Computed values

Task: estimate the hybrid DFT (HSE06) result for tantalum tungsten carbide (Ta<sub>2</sub>WC<sub>3</sub>) in I4/mmm, #139 (remark: doubtful: it includes the strain energy of another functional's geometry).
Answer: formation energy -0.4 eV/atom

Q: What does r2SCAN+SOC give for the Au<sub>Mo</sub> defect in β-MoB (7.14% Au doping)?
A: The density of states within about 0.4 eV of the Fermi level is 0.408 states/eV per atom.

Q: What does DFT-PBEsol give for a neutral O interstitial in CoCrP2 in Pmc21 (32-atom cell)?
A: The density of states within about 0.4 eV of the Fermi level is 0.690 states/eV per atom, the spin polarisation near the Fermi level is -2.18 %, the net spin moment of the cell is 5.046 μB and the largest spin moment on one atom is 0.873 μB.

Task: estimate the DFT-PBEsol result for Ge<sub>7</sub>S<sub>2</sub>SeTe<sub>4</sub> in Cm, #8.
Answer: computed gap between filled and empty levels 0.156 eV

Task: estimate the DFT (LDA) result for CdZnSeTe in Cc, #9.
Answer: computed widest gap near the Fermi level 0.578 eV and computed gap between filled and empty levels 0.578 eV

Q: What does MACE-MPA-0 (machine-learned potential) give for scandium cobalt titanium silicide (ScCoTiSi<sub>2</sub>) in C2/m, #12?
A: The lowest optical phonon at the zone centre (negative if imaginary) is 128.7 cm⁻¹.

Task: estimate the r2SCAN+SOC result for the Al<sub>Sn</sub> defect (site 1 of 2) in Ba-Au-Sn compound Ba<sub>2</sub>AuSn<sub>3</sub> in Fmmm, #69 (site fraction 1/12).
Answer: density of states within about 0.4 eV of the Fermi level 0.367 states/eV per atom

Task: estimate the DFT-PBEsol result for the neutral V<sub>Pd</sub> defect (site 2 of 5) in Hf-Mn-Pd compound HfMnPd<sub>14</sub> in P4/mmm, #123 (32-atom cell, μ<sub>i</sub> = μ<sub>i</sub>(pure element)).
Answer: formation energy 1.3 eV

Q: What does DFT-PBEsol give for a (010) slab of Au-Sn-Bi compound Au<sub>2</sub>SnBi<sub>2</sub> in P2<sub>1</sub>/m, #11 (d<sub>slab</sub> = 6.5 Å)?
A: The surface energy is 0.5 J/m2.

Q: What does DFT (r2SCAN) give for the neutral Zn<sub>Cd</sub> defect in cadmium zinc sulfide (CdZn<sub>2</sub>S<sub>3</sub>) in Imm2, #44 (30-site supercell)?
A: The mean outward shift of the defect site's first shell of neighbours is -0.160 Å and the largest shift of a host atom is 0.169 Å.

Task: estimate the DFT-PBEsol result for Hf<sub>2</sub>Ir<sub>2</sub>CoNiAl<sub>2</sub> in P-4m2, #115.
Answer: formation energy -0.8 eV/atom

Q: What does DFT-PBEsol give for the neutral V<sub>Cu</sub> defect (site 3 of 3) in Ba<sub>2</sub>Cu<sub>4</sub>GeSb<sub>3</sub> in P-4m2, #115 (30-atom cell, μ<sub>i</sub> = μ<sub>i</sub>(pure element))?
A: The formation energy is 0.6 eV.

Q: What does DFT (r2SCAN) give for a (110) slab of V-Co-Ni compound V<sub>3</sub>CoNi<sub>2</sub> in P4/mmm, #123 (d<sub>slab</sub> = 5.3 Å)?
A: The density of states within about 0.2 eV of the Fermi level is 1.266 states/eV per atom.

Task: estimate the PET-OMat-S+D3(BJ) (machine-learned potential) result for barium palladium sulfide (BaPdS<sub>2</sub>) in Cmcm, #63.
Answer: volume 25 Å³/atom

Q: What does DFT (LDA) give for In<sub>3</sub>GaTe<sub>2</sub>Se<sub>2</sub> in Pm, #6 (remark: doubtful: it includes the strain energy of another functional's geometry)?
A: The energy of mixing from In3GaSe4 and In3GaTe4 in the R3m structure is 8.464 meV/atom.

Task: estimate the MACE-MPA-0 (machine-learned potential) result for the Nb<sub>Hf</sub> defect (13-fold site) in Hf-Rh-Sn compound Hf<sub>6</sub>RhSn<sub>2</sub> in P-62m, #189 (site fraction 1/18).
Answer: substitution energy 0.5 eV

Q: What does DFT-PBEsol give for a (100) slab of orthorhombic BiF<sub>3</sub> (d<sub>slab</sub> = 9.8 Å)?
A: The surface energy is 0.5 J/m2.

Task: estimate the DFT-PBEsol result for a (101)-cut slab of Fe<sub>2</sub>Co<sub>4</sub>CGe<sub>2</sub> (~12 Å slab cut parallel to the {111} planes of the cubic parent structure) (remark: doubtful).
Answer: lattice constant a 5.037 Å, lattice constant b 8.831 Å, mean distance to the nearest neighbour 1.982 Å and height between the outermost atoms 10.65 Å

Task: estimate the DFT (LDA) result for the (110) surface of HfO2 in Pca21 (7.2 Å film).
Answer: ionization energy 6.0 eV

Task: estimate the DFT (r2SCAN) result for the (010) surface of Mo3Ag in Cmmm (4.3 Å film).
Answer: density of states within about 0.2 eV of the Fermi level 0.787 states/eV per atom

Q: What does DFT-PBEsol give for a (110) slab of hafnium niobium germanide (Hf<sub>2</sub>NbGe) in P4/mmm, #123 (d<sub>slab</sub> = 4.9 Å)?
A: The density of states within about 0.2 eV of the Fermi level is 1.288 states/eV per atom.

Task: estimate the PBEsol+DMFT result for TiRe3Pd10Cu2 in Pmmm.
Answer: largest lasting moment of a d shell in the paramagnet 0.403 μB, largest instantaneous moment of a d shell 1.627 μB and mass enhancement of the quasiparticles 1.060

Task: estimate the hybrid DFT (HSE06) result for the W<sub>Mo</sub> defect in Hf-Mo-Fe compound Hf<sub>2</sub>MoFe<sub>3</sub> in R-3m, #166 (site fraction 1/4) (remark: not the ground state; doubtful: it includes the strain energy of another functional's geometry).
Answer: substitution energy 0.1 eV

Task: estimate the DFT (LDA) result for the In<sub>Zn</sub> defect in defect chalcopyrite ZnGa<sub>2</sub>Se<sub>4</sub> (site fraction 1/5) (remark: doubtful: it includes the strain energy of another functional's geometry).
Answer: substitution energy 1.4 eV

Q: What does optPBE-vdW give for the neutral V<sub>Sn</sub> defect in Y-Ni-Ga-Sn compound Y<sub>3</sub>NiGa<sub>3</sub>Sn<sub>2</sub> in P31m, #157 (27-atom cell, μ<sub>i</sub> = μ<sub>i</sub>(pure element)) (remark: doubtful: it includes the strain energy of another functional's geometry)?
A: The formation energy is 1.3 eV.

Q: What does DFT (r2SCAN) give for a neutral Ti vacancy in Ti2CrRh in P4/mmm (32-atom cell, from the pure elements)?
A: The formation energy is 2.2 eV.

Q: What does r2SCAN+SOC give for a (101) slab of ordered TiIn<sub>0.8</sub>Al<sub>0.2</sub> in P4/mmm, #123 (d<sub>slab</sub> = 5.8 Å)?
A: The density of states within about 0.2 eV of the Fermi level is 1.460 states/eV per atom.

Q: What does PBE0 give for In<sub>2</sub>Ga<sub>2</sub>S<sub>5</sub>Se in C2, #5?
A: The computed widest gap near the Fermi level is 1.542 eV and the computed gap between filled and empty levels is 1.542 eV.

Q: What does DFT (r2SCAN) give for the Co<sub>Pd</sub> defect (4-fold site) in Y-Pd-Al compound YPd<sub>3</sub>Al<sub>2</sub> in P6<sub>3</sub>/mmc, #194 (site fraction 1/24)?
A: The substitution energy is 1.5 eV.

Task: estimate the DFT-PBEsol result for a (11-20)-cut slab of Ti-Ag-In compound TiAgIn (approximately 9 Å thick, with Mg on the outermost Ag sites).
Answer: density of states within about 0.2 eV of the Fermi level 0.912 states/eV per atom, spin polarisation near the Fermi level 2.22 % and largest spin moment on one atom 0.690 μB

Q: What does DFT-PBEsol give for the neutral V<sub>Nb</sub> defect (next to 2 Cu, 10 Nb and 2 Ni) in Nb-Ni-Cu compound Nb<sub>6</sub>NiCu in I4/mmm, #139 (32-site supercell)?
A: The density of states within about 0.4 eV of the Fermi level is 0.975 states/eV per atom.

Q: What does rVV10 give for a two-dimensional (2D) nanosheet of NbSe<sub>2</sub>IBr in P-1, #2 (4L)?
A: The cleavage energy is 0.3 J/m2.